Calculated properties

compound  space group  system  method  remark  result
Ti₂Te₂P  R3̄m, No. 166  isolated sheet, 2 layers  rev-vdW-DF2  -  WF 5.1 eV
Zr₃CN₂  P6₃22, No. 182  -  DFT (PBEsol)  -  theoretical density 7.171 g/cm3; average nearest-neighbor distance 2.296 Å; unit-cell parameter a 5.531 Å; unit-cell edge length c 5.483 Å; mean N–neighbor distance (6 nearest neighbors) 2.297 Å; mean C–neighbor distance (6 nearest neighbors) 2.299 Å
iron germanide (Fe₃Ge₂)  P6̄m2, No. 187  (112̄0) surface plane, 3.9 Å film  DFT (PBEsol)  -  net spin moment 1.2 Bohr magnetons per atom
Ti2TaAl3  Pmmm  (110) surface, 9.2 Å film  RPBE  -  mean density of states in a window of roughly ±0.2 eV centred on E_F 0.918 states/eV per atom
cobalt nickel aluminum silicide (CoNi₄Al₂Si₃)  Amm2, No. 38  -  DFT (PBEsol)  -  mean density of states in a window of roughly ±0.4 eV centred on E_F 0.392 states/eV per atom
TaC  P63mc  neutral Ta interstitial, 32-atom cell, Ta-rich  PET-OMat-S (machine-learned potential)  -  E_form 2.8 eV
TiCoCuAl intermetallic  P4mm, No. 99  -  RPBE  -  mean density of states in a window of roughly ±0.2 eV centred on E_F 0.759 states/eV per atom; average v_F 2.840 10⁵ m/s
AlB2-type yttrium diboride  -  -  r2SCAN meta-GGA  -  mean density of states in a window of roughly ±0.4 eV centred on E_F 0.294 states/eV per atom
iridium (Ir)  -  (110) surface plane, 8.2 Å film  DFT (PBE)  -  mean density of states in a window of roughly ±0.2 eV centred on E_F 1.263 states/eV per atom
TiTaSi4  F222  -  DFT (PBE)  -  unit-cell parameter a 4.813 Å; unit-cell parameter b 8.327 Å; unit-cell edge length c 8.635 Å
vanadium molybdenum nitride (VMoN₂)  P6₃/mmc, No. 194  (101̄0) surface plane, 12.1 Å film  DFT (PBE)  -  mean density of states in a window of roughly ±0.2 eV centred on E_F 0.485 states/eV per atom
BaCdPF(100)  P4/nmm, No. 129  13.1 Å film  r2SCAN meta-GGA  -  CBM depth below vacuum 2.3 eV
RuIr intermetallic  P6̄m2, No. 187  (112̄0) surface plane, 5.4 Å film  BLYP  -  calculated energy gap 0.0 eV
Pt₂GeSi  -  (100)-oriented film, about 8 Å thick ({110} on the underlying tetragonal axes), with Sn for the outermost Ge  DFT (PBE)  -  WF 4.3 eV
tungsten molybdenum telluride (WMo₃Te₈)  Pmm2, No. 25  -  HSE06@PBE  -  calculated largest gap near E_F 1.117 eV; calculated gap between the highest occupied and lowest unoccupied levels 1.117 eV
GaAl5N6  Cm  neutral H interstitial, 36-atom cell, from the pure elements  r2SCAN+D3(BJ)  doubtful: it includes the strain energy of another functional's geometry  E_form 3.3 eV
GeCSi₁₀  Cm, No. 8  -  DFT (PBE)  -  theoretical density 2.704 g/cm3; average nearest-neighbor distance 2.178 Å; unit-cell parameter a 6.484 Å; unit-cell parameter b 11.26 Å; unit-cell edge length c 6.510 Å; lattice parameter β (conventional cell) 109.1 deg
PtSSe  P2₁/m, No. 11  neutral S vacancy, 24-atom cell, from the pure elements  PBE+D3(BJ)  -  E_form 1.9 eV
AlSc4N5  I4/m  S substituting for N (next to 2 Al and 4 Sc), 1 in 15  r2SCAN meta-GGA  -  energy of substitution 1.4 eV
Sb2AsS2  C2/m  (110) surface, 14.7 Å film  DFT (PBEsol)  -  calculated energy gap 0.2 eV
Si2AsP  -  sheet  DFT (PBE)  doubtful  CBM depth below vacuum 3.9 eV
CuPt-ordered In₂PAs(112̄0)  -  8.5 Å film  SCAN  -  IP 5.3 eV
tungsten molybdenum sulfide (WMoS₄)  Cm, No. 8  isolated sheet, 2 layers  PBE+D3(BJ)  -  cleaving energy 0.6 J/m^2
lanthanum ruthenium phosphide (LaRu₂P₂)  I4/mmm, No. 139  (101) surface plane, 11.3 Å film  DFT (PBEsol)  -  average nearest-neighbor distance 2.463 Å; film thickness (nucleus to nucleus) 10.21 Å; shortest interatomic contact 2.239 Å
magnesium zinc oxide (MgZnO₂)  P4/mmm, No. 123  N substituting for O (next to 4 Mg and 2 Zn), 1 in 16  DFT-LDA  doubtful: the k-mesh, or the interpolation on it, may be too coarse  cell spin magnetic moment 0.375 μB; largest atomic spin magnetic moment 0.119 μB
ruthenium palladium nickel germanide (RuPd₂NiGe₂)  P4̄m2, No. 115  neutral Ge vacancy, 24-atom cell, from the pure elements  DFT-LDA  doubtful: it includes the strain energy of another functional's geometry  E_form 3.2 eV
zinc tin bromide (ZnSnBr₆)  R3, No. 146  -  PBE+D3  -  ΔE_f -0.9 eV atom⁻¹
Nb2C  P-3m1  B substituting for C, 1 in 9  DFT (PBEsol)  doubtful: it includes the strain energy of another functional's geometry  energy of substitution 0.7 eV
Sc4CN3  Pm-3m  -  r2SCAN+D3(BJ)  -  polycrystalline longitudinal sound velocity 9.744 km s⁻¹; S-wave velocity of the polycrystalline material 5.907 km s⁻¹; Debye temperature from elastic constants 859.2 K
aluminum antimonide (AlSb)  -  (110) surface plane, 13.1 Å film  r2SCAN meta-GGA  -  average nearest-neighbor distance 2.663 Å; film thickness (nucleus to nucleus) 11.46 Å; shortest interatomic contact 2.645 Å
lanthanum ruthenium silicide (LaRuSi)  P4/nmm, No. 129  neutral Si self-interstitial, 24-atom cell, from the pure elements  DFT (PBE)  -  E_form 1.4 eV
Hf₂GeSiO₈  I4̄, No. 82  neutral O self-interstitial, 24-atom cell  DFT-LDA  -  calculated largest gap near E_F 4.335 eV; calculated gap between the highest occupied and lowest unoccupied levels 4.335 eV